hybrid DFT (HSE06) run on slab of GaN with SiO2-covered polar faces, Ga atom (bonded to 2 N at 1.89 to 1.95 Å and 2 O at 1.98 to 2.00 Å; bonded to the added O; 0.8 Å into the GaN from the interface at the Ga face (0001) of GaN) at an N vacancy with added O (charge +1; 1.3 Å into the GaN from the interface at the Ga face (0001) of GaN) in a stack (remark: one small model of the interface) finished: ground-state IAO charge of Ga = 1.04 e
hybrid DFT (HSE06) run on slab of GaN with Si3N4-covered polar faces, Ga atom (bonded to 1 H at 1.80 Å and 4 N at 1.98 to 2.03 Å; bonded to the added H; 4.0 Å into the GaN from the interface at the N face (000-1) of GaN) at interstitial H (charge -1; 4.7 Å into the GaN from the interface at the N face (000-1) of GaN) in a stack (remark: one small model of the interface) finished: ground-state IAO charge of Ga = 0.81 e
hybrid DFT (HSE06) run on HfO2 on InGaZnO4 (both amorphous), Ga atom (bonded to 5 O at 1.88 to 2.05 Å; 2.4 Å from the defect's centre; 2.6 Å into the amorphous InGaZnO4 from the interface) at an O vacancy (charge +2; 0.9 Å into the amorphous InGaZnO4 from the interface) in a stack (remark: one small model of the interface; includes a wider rearrangement of the stack) finished: ground-state IAO charge of Ga = 0.98 e